Calculated properties

Compound & Method & Smallest Zr-I interatomic distance, central atom to ligand [angstrom] & Maximum centre–ligand Zr–I bond distance [angstrom] & IAO atomic charge at the Zr centre [e] & Bader charge of the central Zr atom [e] & Through-space distance between the two central atoms [angstrom] \\
\hline
gaseous [ZrI4]2 & PBE0-D3(BJ) & 2.688 & 3.205 & 0.76 & 2.00 & 3.795 \\